[harmonic transition-state theory on rev-vdW-DF2] the reaction CCHC* → CHC* + C* on Rh(211) precovered with 19.7 O per nm², 1.07 nm² cell (remark: this method missed its lab check on clean surfaces' barriers; the surface itself rearranges; the layer rearranges into a higher form than its reference, and a lower one may exist; may include a further rebuilding of the surface): log10 of the rate constant of the forward reaction in s⁻¹ at 200 °C = -8.4, log10 of the rate constant of the forward reaction in s⁻¹ at 300 °C = -4.5, log10 of the rate constant of the forward reaction in s⁻¹ at 400 °C = -1.7
[harmonic transition-state theory on rev-vdW-DF2] decomposition of surface-bound CF₃C(O)O to surface-bound CF₂C(O)O and F on Ir(111) already carrying 7.8 F adatoms per nm², supercell area of 1.03 nm² (remark: this method missed its lab check on clean surfaces' barriers): log10 of the rate constant of the forward reaction in s⁻¹ at 200 °C = -1.1, log10 of the rate constant of the forward reaction in s⁻¹ at 300 °C = 1.3, log10 of the rate constant of the forward reaction in s⁻¹ at 400 °C = 3.0, base-10 logarithm of the per-site reverse rate constant in s⁻¹ at 300 °C and unit coverages = 9.2